DFT results

1. a single Cu adatom at a B step (with a triangular microfacet) of Ni(111): RPBE nearest-neighbour distance to Ni at the foot of the step 2.42 Å, q_B at the foot of the step 0.04 e, size of the Hirshfeld local spin moment at the step foot 0.01 μ_B